Calculated properties

ZrHfSnS<sub>6</sub> in P3m1, trigonal / r²SCAN+rVV10 / electron effective mass m*: 0.59 m0
BiGa<sub>2</sub>AlN<sub>4</sub> in Aem2, orthorhombic / PBEsol (remark: doubtful: it relaxed to a cell whose proportions differ from the given one's by over 8%) / electron effective mass m*: 0.51 m0
HgN<sub>3</sub> in P2<sub>1</sub>/c, monoclinic / optB88-vdW / electron effective mass m*: 1.90 m0
Mg<sub>2</sub>SiO<sub>4</sub> in P-3m1, trigonal, -1.6% biaxial strain parallel to (0001) / rMS-RPBEl / electron effective mass m*: 0.41 m0
BaSrMnO<sub>4</sub> in I4mm, tetragonal / r²SCAN (remark: doubtful) / electron effective mass m*: 0.40 m0
Mg<sub>2</sub>HgSe<sub>2</sub>Te in Cm, monoclinic / PBEsol / electron effective mass m*: 0.12 m0
Al5GaN5As in P1, -2.4% biaxial strain in the (001) plane / r²SCAN / electron effective mass m*: 0.28 m0
gamma-MgH<sub>2</sub> in Pbcn, orthorhombic, uniaxial strain ε = +1.6% along [010] / TM / electron effective mass m*: 0.55 m0
Cs6RbKCu4P4 in Cm / PBEsol / electron effective mass m*: 0.39 m0
C<sub>12</sub>H<sub>10</sub>Br<sub>2</sub>ZnN<sub>2</sub>O<sub>4</sub> in P-1, triclinic, at the lattice parameters of C<sub>12</sub>H<sub>10</sub>Cl<sub>2</sub>ZnN<sub>2</sub>O<sub>4</sub> / r²SCAN+D3(BJ) / electron effective mass m*: 2.57 m0
GeCl4 in I-42m, at 6 GPa / rVV10 (remark: doubtful) / electron effective mass m*: 0.90 m0
C<sub>10</sub>H<sub>10</sub>I<sub>4</sub>N<sub>2</sub>Pt in C2/m, monoclinic / HISS / electron effective mass m*: 3.02 m0